Relaxed structures from a DFT study of the reaction O-Zr(NMe2)3* + OH → O-Zr(NMe2)2(OH)* + NMe2 (ligand's substitution by a radical; following O-H* + Zr(NMe2)4 → O-Zr(NMe2)3* + HNMe2; the grafted Zr is bonded to one O and one OH of the surface) on α-cristobalite SiO2(101) with 4.9 single silanols per nm²

They can include metastable forms and reference structures, such as a clean host or a free molecule. Learned potentials proposed many of the starting structures, and made any amorphous part.

A slab (C6H34N3O65Si32Zr, net moment 1 μB), relaxed in r2SCAN+rVV10 with the first 40 atoms held:
141
Lattice="12.8567 0 0 -2.0524 12.6918 0 0 0 25" pbc="T T F"
H 7.08 2.814 6
H 3.353 5.987 6
H -0.375 9.16 6
H 8.755 12.333 6
H 1.73 0.184 6.474
H 10.859 3.357 6.474
H 7.132 6.53 6.474
H 3.405 9.703 6.474
O 5.86 1.102 7.332
O 2.133 4.275 7.332
O 11.262 7.448 7.332
O 7.535 10.621 7.332
Si 6.589 2.542 7.355
Si 2.862 5.715 7.355
Si -0.866 8.888 7.355
Si 8.264 12.061 7.355
Si 2.254 0.295 7.843
O 9.267 0.518 7.774
Si 11.383 3.467 7.843
O 5.539 3.691 7.774
Si 7.656 6.64 7.843
O 1.812 6.864 7.774
Si 3.929 9.813 7.843
O 10.941 10.037 7.774
O 0 2.816 7.898
O 9.129 5.989 7.898
O 5.402 9.162 7.898
O 1.675 12.335 7.898
Si 5.232 0.017 8.345
O 2.383 1.84 8.29
Si 1.505 3.19 8.345
O 11.512 5.013 8.29
Si 10.634 6.363 8.345
O 7.785 8.186 8.29
Si 6.907 9.536 8.345
O 4.058 11.358 8.29
O 7.806 2.577 8.414
O 4.078 5.75 8.414
O 0.351 8.923 8.414
O 9.481 12.096 8.414
Si 1.652 8.063 8.844
Si 9.111 1.723 8.852
O 10.405 2.684 8.862
Si 5.374 4.887 8.859
O 6.676 5.848 8.861
O 2.951 9.024 8.863
Si 10.785 11.237 8.857
O -0.776 12.197 8.861
O 5.213 0.667 9.822
O 1.496 3.896 9.781
O 10.639 7.011 9.824
O 6.895 10.176 9.831
O 1.474 7.45 10.326
O 8.982 1.154 10.367
O 5.187 4.296 10.35
O 10.635 10.653 10.36
O 0.038 2.288 11.246
Si 0.818 3.711 11.224
O 9.052 5.467 11.248
Si 9.918 6.836 11.249
Si 4.489 0.559 11.262
O 5.378 8.62 11.317
Si 6.21 10.004 11.277
O 1.628 11.849 11.323
O 3.543 1.819 11.543
O -0.234 4.917 11.499
O 8.952 8.099 11.542
O 5.227 11.256 11.584
Si 9.424 1.462 11.899
Si 5.582 4.555 11.902
Si 1.884 7.756 11.858
Si 11.061 10.948 11.901
O 1.997 9.34 12.108
O 9.465 3.043 12.2
O 7.059 3.971 12.222
O 5.719 6.147 12.165
O 3.336 7.159 12.234
O -1.706 12.526 12.178
O 10.881 0.914 12.298
O 1.985 3.835 12.311
O -0.346 10.354 12.288
O 5.697 0.546 12.364
Si 12.466 1.248 12.423
Si 8.601 4.392 12.38
O 11.043 6.821 12.416
Si 4.898 7.509 12.404
O 7.369 10.036 12.41
Si 1.227 10.729 12.427
Si -0.453 5.983 12.696
Si 8.714 9.184 12.72
Si 4.988 12.423 12.669
O 8.326 0.69 12.828
Si 3.207 2.851 12.797
O 0.781 7.028 12.799
O 9.963 10.2 12.841
O 4.528 3.836 12.881
O 0.016 1.88 13.856
O 8.883 5.046 13.853
O 5.178 8.072 13.909
O 1.68 11.225 13.89
H 1.003 1.928 14.03
O 2.75 2.108 14.099
H 9.809 5.016 14.134
O -0.733 5.208 14.105
H 6.112 8.164 14.143
O 8.384 8.412 14.123
H -0.314 4.346 14.224
H 8.738 7.521 14.226
O 4.673 11.748 14.161
H 6.029 1.75 14.513
H 1.335 8.781 14.716
H 5.439 11.482 14.681
H 2.578 7.515 14.829
H 3.761 1.404 15.055
C 2.052 8.305 15.379
H -0.326 10.915 15.36
C 5.675 1.906 15.53
H 5.439 2.97 15.636
Zr 2.727 11.469 15.585
N 4.477 1.087 15.784
N 2.999 9.256 15.896
H 6.468 1.645 16.233
H 1.507 7.812 16.196
H 4.385 7.795 16.412
C -0.216 10.757 16.432
H -0.485 9.716 16.665
C 3.874 8.652 16.866
N 1.133 11.055 16.864
O 4.178 11.706 16.916
H -0.939 11.399 16.954
C 3.893 1.464 17.081
H 3.757 2.55 17.134
H 2.922 0.985 17.196
H 4.601 9.373 17.228
H 4.968 12.054 17.325
H 3.292 8.268 17.717
H 4.545 1.147 17.898
C 1.292 10.862 18.288
H 1.04 9.83 18.574
H 2.319 11.068 18.59
H 0.619 11.523 18.851

A slab (C4H28N2O65Si32Zr), relaxed in r2SCAN+rVV10 with the first 40 atoms held:
132
Lattice="12.8567 0 0 -2.0524 12.6918 0 0 0 25" pbc="T T F"
H 7.08 2.814 6
H 3.353 5.987 6
H -0.375 9.16 6
H 8.755 12.333 6
H 1.73 0.184 6.474
H 10.859 3.357 6.474
H 7.132 6.53 6.474
H 3.405 9.703 6.474
O 5.86 1.102 7.332
O 2.133 4.275 7.332
O 11.262 7.448 7.332
O 7.535 10.621 7.332
Si 6.589 2.542 7.355
Si 2.862 5.715 7.355
Si -0.866 8.888 7.355
Si 8.264 12.061 7.355
Si 2.254 0.295 7.843
O 9.267 0.518 7.774
Si 11.383 3.467 7.843
O 5.539 3.691 7.774
Si 7.656 6.64 7.843
O 1.812 6.864 7.774
Si 3.929 9.813 7.843
O 10.941 10.037 7.774
O 0 2.816 7.898
O 9.129 5.989 7.898
O 5.402 9.162 7.898
O 1.675 12.335 7.898
Si 5.232 0.017 8.345
O 2.383 1.84 8.29
Si 1.505 3.19 8.345
O 11.512 5.013 8.29
Si 10.634 6.363 8.345
O 7.785 8.186 8.29
Si 6.907 9.536 8.345
O 4.058 11.358 8.29
O 7.806 2.577 8.414
O 4.078 5.75 8.414
O 0.351 8.923 8.414
O 9.481 12.096 8.414
Si 9.108 1.721 8.851
O 10.407 2.679 8.863
Si 5.377 4.891 8.854
O 6.679 5.849 8.863
Si 1.651 8.063 8.851
O 2.952 9.02 8.863
Si 10.779 11.237 8.852
O -0.776 12.193 8.864
O 5.231 0.691 9.81
O 1.526 3.834 9.821
O 10.658 7.007 9.822
O 6.903 10.169 9.833
O 1.468 7.461 10.339
O 10.572 10.659 10.346
O 8.949 1.145 10.356
O 5.195 4.311 10.351
Si 4.549 0.448 11.25
O 9.178 5.363 11.232
O 1.741 11.71 11.196
O 0.082 2.177 11.254
Si 0.863 3.598 11.267
Si 9.98 6.77 11.26
O 5.47 8.531 11.306
Si 6.262 9.941 11.292
O 3.54 1.646 11.626
O -0.161 4.808 11.589
O 8.97 7.986 11.59
O 5.252 11.152 11.653
Si 9.429 1.381 11.887
Si 5.662 4.521 11.889
Si 1.935 7.699 11.872
Si 11.084 10.862 11.87
O 7.138 3.915 12.144
O -0.304 10.239 12.071
O 10.889 0.772 12.183
O 9.531 2.95 12.246
O 3.399 7.079 12.152
O 2.068 9.269 12.198
O -1.655 12.427 12.243
O 5.748 0.487 12.343
O 5.785 6.09 12.252
Si 1.24 10.655 12.336
Si 12.45 1.125 12.395
O 2.015 3.634 12.396
Si 8.68 4.316 12.37
O 11.132 6.778 12.396
Si 4.942 7.457 12.408
O 7.441 9.978 12.4
Si -0.391 5.927 12.738
Si 8.758 9.102 12.746
Si 5.014 12.342 12.715
O 8.356 0.61 12.83
Si 3.326 2.762 12.797
O 4.618 3.745 12.844
O 0.871 6.935 12.826
O 10.038 10.084 12.839
O 8.911 4.995 13.836
O 1.53 11.314 13.758
O -0.133 1.778 13.862
O 5.15 8.081 13.902
H 0.795 1.785 14.148
O 2.965 2.1 14.215
H 9.819 4.952 14.167
O -0.735 5.206 14.159
H 6.07 8.118 14.199
O 8.405 8.373 14.161
O 4.613 11.742 14.195
H -0.301 4.367 14.348
H 8.769 7.493 14.308
H 5.146 11.074 14.642
H 6.324 1.48 14.756
H 3.625 1.571 14.791
Zr 2.486 11.518 15.496
H -0.313 12.198 15.453
H 5.52 2.814 15.575
C 5.825 1.764 15.68
N 4.656 0.92 15.944
H -1.047 10.676 15.975
H 4.016 9.31 16.078
O 3.785 10.228 16.236
C -0.387 11.497 16.29
H 6.557 1.715 16.496
N 0.923 11.005 16.681
H 3.675 2.49 16.969
C 3.969 1.444 17.129
H -0.881 12.022 17.12
H 3.073 0.865 17.345
H 0.206 9.255 17.613
C 0.855 10.118 17.821
H 4.616 1.416 18.016
H 1.849 9.75 18.072
H 0.442 10.63 18.701

A slab (C4H28N2O65Si32Zr), relaxed in r2SCAN+rVV10 with the first 40 atoms held:
132
Lattice="12.8567 0 0 -2.0524 12.6918 0 0 0 25" pbc="T T F"
H 7.08 2.814 6
H 3.353 5.987 6
H -0.375 9.16 6
H 8.755 12.333 6
H 1.73 0.184 6.474
H 10.859 3.357 6.474
H 7.132 6.53 6.474
H 3.405 9.703 6.474
O 5.86 1.102 7.332
O 2.133 4.275 7.332
O 11.262 7.448 7.332
O 7.535 10.621 7.332
Si 6.589 2.542 7.355
Si 2.862 5.715 7.355
Si -0.866 8.888 7.355
Si 8.264 12.061 7.355
Si 2.254 0.295 7.843
O 9.267 0.518 7.774
Si 11.383 3.467 7.843
O 5.539 3.691 7.774
Si 7.656 6.64 7.843
O 1.812 6.864 7.774
Si 3.929 9.813 7.843
O 10.941 10.037 7.774
O 0 2.816 7.898
O 9.129 5.989 7.898
O 5.402 9.162 7.898
O 1.675 12.335 7.898
Si 5.232 0.017 8.345
O 2.383 1.84 8.29
Si 1.505 3.19 8.345
O 11.512 5.013 8.29
Si 10.634 6.363 8.345
O 7.785 8.186 8.29
Si 6.907 9.536 8.345
O 4.058 11.358 8.29
O 7.806 2.577 8.414
O 4.078 5.75 8.414
O 0.351 8.923 8.414
O 9.481 12.096 8.414
Si 9.107 1.719 8.853
O 10.407 2.677 8.864
Si 5.379 4.893 8.851
O 6.68 5.85 8.863
Si 1.651 8.063 8.851
O 2.951 9.022 8.863
Si 10.779 11.237 8.853
O -0.775 12.192 8.864
O 5.217 0.662 9.826
O 1.522 3.836 9.821
O 10.662 7.01 9.82
O 6.921 10.192 9.821
O 1.473 7.45 10.334
O 10.565 10.66 10.345
O 8.937 1.147 10.358
O 5.206 4.317 10.35
O 9.205 5.353 11.235
O 5.459 8.54 11.228
Si 4.559 0.453 11.286
O 0.092 2.169 11.258
Si 0.859 3.597 11.267
Si 9.99 6.77 11.26
Si 6.259 9.945 11.265
O 1.725 11.732 11.298
O 3.574 1.678 11.649
O -0.174 4.799 11.592
O 8.968 7.975 11.591
O 5.246 11.151 11.631
Si 9.423 1.37 11.89
Si 5.683 4.551 11.88
Si 1.945 7.693 11.865
Si 11.076 10.853 11.872
O 7.15 3.933 12.15
O 3.416 7.084 12.142
O -0.318 10.215 12.066
O 10.888 0.759 12.161
O 5.817 6.124 12.224
O 2.066 9.262 12.185
O -1.655 12.418 12.25
O 9.529 2.936 12.259
O 5.771 0.493 12.368
Si 12.446 1.115 12.39
O 2.014 3.65 12.392
Si 8.697 4.313 12.376
O 11.146 6.792 12.392
Si 4.96 7.484 12.36
O 7.422 9.96 12.389
Si 1.218 10.628 12.389
Si -0.386 5.928 12.737
Si 8.745 9.095 12.741
Si 5.022 12.316 12.725
O 8.361 0.592 12.842
Si 3.344 2.814 12.795
O 4.627 3.805 12.844
O 0.889 6.919 12.822
O 10.02 10.083 12.835
O 8.934 4.995 13.84
O 5.202 8.162 13.826
O -0.164 1.775 13.86
O 1.456 11.186 13.858
H 6.12 8.146 14.132
H 0.752 1.776 14.174
O 3.008 2.189 14.239
H 9.845 4.965 14.163
O -0.739 5.22 14.162
O 8.383 8.368 14.155
O 4.67 11.641 14.188
H 8.757 7.494 14.312
H 4.971 10.735 14.344
H -0.297 4.39 14.367
H 3.738 1.76 14.766
H 5.77 1.299 15.247
H 2.025 0.238 15.506
O 4.938 0.901 15.513
Zr 2.462 11.609 15.54
H 3.39 8.089 15.686
H 1.86 8.968 15.845
C 2.855 8.831 16.291
N 3.573 10.096 16.338
H 5.507 9.242 16.36
H -1.132 11.846 16.354
C -0.215 12.443 16.468
C 4.894 9.975 16.906
H 5.413 10.936 16.884
N 0.913 11.615 16.854
H 1.641 0.543 17.205
H 2.699 8.415 17.296
H 4.856 9.64 17.952
H -0.196 10.246 18.019
C 0.676 10.914 18.094
H 1.544 10.313 18.364
H 0.478 11.614 18.918

A slab (C4H28N2O65Si32Zr), relaxed in r2SCAN+rVV10 with the first 40 atoms held:
132
Lattice="12.8567 0 0 -2.0524 12.6918 0 0 0 27.5" pbc="T T F"
H 7.08 2.814 6
H 3.353 5.987 6
H -0.375 9.16 6
H 8.755 12.333 6
H 1.73 0.184 6.474
H 10.859 3.357 6.474
H 7.132 6.53 6.474
H 3.405 9.703 6.474
O 5.86 1.102 7.332
O 2.133 4.275 7.332
O 11.262 7.448 7.332
O 7.535 10.621 7.332
Si 6.589 2.542 7.355
Si 2.862 5.715 7.355
Si -0.866 8.888 7.355
Si 8.264 12.061 7.355
Si 2.254 0.295 7.843
O 9.267 0.518 7.773
Si 11.383 3.467 7.843
O 5.539 3.691 7.773
Si 7.656 6.64 7.843
O 1.812 6.864 7.773
Si 3.929 9.813 7.843
O 10.941 10.037 7.773
O 0 2.816 7.898
O 9.129 5.989 7.898
O 5.402 9.162 7.898
O 1.675 12.335 7.898
Si 5.232 0.017 8.345
O 2.383 1.84 8.29
Si 1.505 3.19 8.345
O 11.512 5.013 8.29
Si 10.634 6.363 8.345
O 7.785 8.186 8.29
Si 6.907 9.536 8.345
O 4.058 11.358 8.29
O 7.806 2.577 8.414
O 4.078 5.75 8.414
O 0.351 8.923 8.414
O 9.481 12.096 8.414
Si 9.108 1.721 8.851
O 10.407 2.679 8.863
Si 5.377 4.891 8.854
O 6.679 5.849 8.863
Si 1.651 8.063 8.851
O 2.952 9.021 8.863
Si 10.779 11.237 8.852
O -0.776 12.193 8.864
O 5.232 0.691 9.809
O 1.525 3.834 9.821
O 10.658 7.007 9.822
O 6.903 10.17 9.833
O 1.469 7.461 10.339
O 10.571 10.658 10.345
O 8.949 1.144 10.356
O 5.195 4.311 10.351
Si 4.55 0.447 11.25
O 9.18 5.362 11.233
O 1.742 11.709 11.194
O 0.084 2.176 11.255
Si 0.864 3.597 11.268
Si 9.98 6.77 11.26
O 5.473 8.53 11.306
Si 6.263 9.94 11.292
O 3.541 1.644 11.626
O -0.161 4.807 11.593
O 8.97 7.985 11.59
O 5.252 11.15 11.654
Si 9.429 1.38 11.886
Si 5.663 4.519 11.889
Si 1.937 7.699 11.871
Si 11.085 10.86 11.869
O 7.139 3.913 12.142
O -0.302 10.238 12.068
O 10.89 0.77 12.181
O 9.532 2.948 12.246
O 3.401 7.078 12.151
O 2.07 9.269 12.197
O -1.653 12.426 12.242
O 5.749 0.486 12.342
O 5.786 6.089 12.253
Si 1.242 10.654 12.333
Si 12.451 1.123 12.395
O 2.017 3.633 12.396
Si 8.681 4.314 12.37
O 11.133 6.779 12.395
Si 4.944 7.456 12.408
O 7.443 9.978 12.4
Si -0.39 5.928 12.74
Si 8.759 9.102 12.746
Si 5.015 12.34 12.716
O 8.357 0.608 12.83
Si 3.327 2.76 12.797
O 4.62 3.743 12.844
O 0.872 6.936 12.826
O 10.04 10.083 12.838
O 8.911 4.993 13.837
O 1.531 11.315 13.755
O -0.133 1.774 13.862
O 5.152 8.08 13.902
H 0.795 1.784 14.148
O 2.965 2.099 14.216
H 9.819 4.951 14.168
O -0.734 5.212 14.163
H 6.072 8.117 14.199
O 8.406 8.374 14.161
O 4.612 11.741 14.195
H 8.772 7.495 14.31
H -0.295 4.378 14.358
H 5.142 11.071 14.643
H 6.312 1.482 14.753
H 3.622 1.568 14.792
H -0.313 12.187 15.449
Zr 2.484 11.515 15.495
H 5.513 2.811 15.583
C 5.818 1.761 15.681
N 4.65 0.916 15.944
H -1.047 10.663 15.962
H 4.016 9.309 16.089
O 3.786 10.229 16.236
C -0.389 11.483 16.283
H 6.555 1.707 16.493
N 0.921 10.991 16.674
H 3.668 2.482 16.975
C 3.964 1.436 17.132
H -0.886 12.005 17.113
H 3.068 0.856 17.347
H 0.205 9.226 17.578
C 0.849 10.088 17.801
H 4.611 1.407 18.018
H 1.843 9.721 18.054
H 0.429 10.586 18.686

A slab (C4H28N2O65Si32Zr), relaxed in r2SCAN+rVV10 with the first 40 atoms held:
132
Lattice="12.8567 0 0 -2.0524 12.6918 0 0 0 27.5" pbc="T T F"
H 7.08 2.814 6
H 3.353 5.987 6
H -0.375 9.16 6
H 8.755 12.333 6
H 1.73 0.184 6.474
H 10.859 3.357 6.474
H 7.132 6.53 6.474
H 3.405 9.703 6.474
O 5.86 1.102 7.332
O 2.133 4.275 7.332
O 11.262 7.448 7.332
O 7.535 10.621 7.332
Si 6.589 2.542 7.355
Si 2.862 5.715 7.355
Si -0.866 8.888 7.355
Si 8.264 12.061 7.355
Si 2.254 0.295 7.843
O 9.267 0.518 7.773
Si 11.383 3.467 7.843
O 5.539 3.691 7.773
Si 7.656 6.64 7.843
O 1.812 6.864 7.773
Si 3.929 9.813 7.843
O 10.941 10.037 7.773
O 0 2.816 7.898
O 9.129 5.989 7.898
O 5.402 9.162 7.898
O 1.675 12.335 7.898
Si 5.232 0.017 8.345
O 2.383 1.84 8.29
Si 1.505 3.19 8.345
O 11.512 5.013 8.29
Si 10.634 6.363 8.345
O 7.785 8.186 8.29
Si 6.907 9.536 8.345
O 4.058 11.358 8.29
O 7.806 2.577 8.414
O 4.078 5.75 8.414
O 0.351 8.923 8.414
O 9.481 12.096 8.414
Si 9.107 1.719 8.853
O 10.407 2.677 8.864
Si 5.379 4.893 8.851
O 6.68 5.85 8.863
Si 1.651 8.063 8.851
O 2.951 9.022 8.863
Si 10.779 11.237 8.853
O -0.775 12.192 8.864
O 5.217 0.662 9.826
O 1.522 3.835 9.821
O 10.661 7.011 9.82
O 6.921 10.192 9.821
O 1.473 7.45 10.334
O 10.566 10.66 10.345
O 8.937 1.147 10.359
O 5.206 4.317 10.35
O 9.205 5.353 11.235
O 5.459 8.54 11.228
Si 4.558 0.454 11.286
O 0.091 2.17 11.258
Si 0.859 3.597 11.266
Si 9.989 6.77 11.26
Si 6.259 9.945 11.264
O 1.725 11.732 11.298
O 3.574 1.679 11.649
O -0.173 4.8 11.592
O 8.968 7.975 11.591
O 5.246 11.151 11.631
Si 9.423 1.37 11.89
Si 5.683 4.552 11.88
Si 1.945 7.693 11.866
Si 11.076 10.853 11.872
O 3.416 7.084 12.142
O -0.318 10.216 12.068
O 10.888 0.76 12.162
O 7.149 3.933 12.15
O 5.817 6.125 12.224
O 2.066 9.262 12.184
O -1.655 12.419 12.25
O 9.529 2.936 12.259
O 5.771 0.494 12.367
Si 12.446 1.115 12.39
O 2.014 3.65 12.392
Si 8.697 4.314 12.376
O 11.145 6.792 12.392
Si 4.96 7.484 12.36
O 7.422 9.96 12.389
Si 1.218 10.628 12.389
Si -0.386 5.929 12.736
Si 8.745 9.096 12.741
Si 5.022 12.316 12.724
O 8.36 0.593 12.842
Si 3.344 2.815 12.795
O 4.626 3.806 12.844
O 0.889 6.919 12.822
O 10.02 10.083 12.835
O 8.934 4.996 13.84
O 5.202 8.163 13.826
O -0.164 1.775 13.86
O 1.458 11.186 13.859
H 6.12 8.148 14.132
H 0.752 1.775 14.174
O 3.008 2.19 14.24
H 9.845 4.964 14.163
O -0.739 5.22 14.162
O 8.383 8.368 14.155
O 4.671 11.641 14.188
H 8.757 7.494 14.312
H 4.97 10.735 14.343
H -0.296 4.39 14.367
H 3.738 1.762 14.767
H 5.771 1.3 15.243
H 2.025 0.237 15.503
O 4.939 0.902 15.511
Zr 2.463 11.611 15.54
H 3.395 8.091 15.694
H 1.864 8.967 15.853
C 2.86 8.833 16.298
N 3.575 10.1 16.341
H 5.511 9.248 16.362
H -1.131 11.845 16.351
C -0.215 12.443 16.466
C 4.898 9.982 16.907
H 5.416 10.943 16.882
N 0.913 11.617 16.853
H 1.638 0.543 17.201
H 2.706 8.419 17.304
H 4.862 9.65 17.954
H -0.195 10.249 18.019
C 0.676 10.917 18.093
H 1.545 10.318 18.366
H 0.476 11.619 18.917
